At the LDA level, GaPdZr2 (P4/mmm, no. 123) shows a density of states within about 0.2 eV of the Fermi level of 0.706 states/eV per atom. At the r2SCAN level, the (11-20) surface of Hf2GaC (P63/mmc) (4.9 Å film) shows a density of states within about 0.2 eV of the Fermi level of 0.787 states/eV per atom. According to LDA, Ta2TiSiC4 (P3m1) has a density of states within about 0.2 eV of the Fermi level of 0.461 states/eV per atom. At the rMS-RPBEl level, a (110)-oriented surface of PdCo2Fe3 (P4/mmm, no. 123) (7.7 Å thick) shows a density of states within about 0.2 eV of the Fermi level of 0.705 states/eV per atom, a spin polarisation near the Fermi level of -53.30 % and a largest spin moment on one atom of 3.077 μB. At the r2SCAN level, a (10-10)-oriented surface of GaIr3Hf3Ge2 (P-62m, no. 189) (5.6 Å thick) shows a density of states within about 0.2 eV of the Fermi level of 0.638 states/eV per atom. According to AM05, a (100)-oriented surface of AlAgRuTi (I-4m2, no. 119) (3.7 Å thick) (remark: doubtful) has a density of states within about 0.2 eV of the Fermi level of 0.502 states/eV per atom. According to r2SCAN, a (11-20)-oriented surface of Ni2PdCo3 (P3m1, no. 156) (7.6 Å thick) has a density of states within about 0.2 eV of the Fermi level of 0.853 states/eV per atom, a spin polarisation near the Fermi level of -63.78 % and a largest spin moment on one atom of 2.149 μB. According to r2SCAN+D3(BJ), a (100)-oriented surface of GaPt2SrGe (P4/nmm, no. 129) (8.6 Å thick) has a density of states within about 0.2 eV of the Fermi level of 0.523 states/eV per atom.